Ti2Si2CrC5 [P3m1]
functional: PBEsol
total magnetic moment per atom: 0.20 μB per atom